Computed values

At the GW (G₀W₀@PBE) level, orthorhombic BaSrHfTiO₆ in Pmm2, orthorhombic shows a computed band gap of 4.3 eV.

According to AM05, C54 titanium disilicide in Fddd, orthorhombic (under +2.4% of biaxial strain in the (001) plane) has a density of states within about 0.4 eV of the Fermi level of 0.366 states/eV per atom.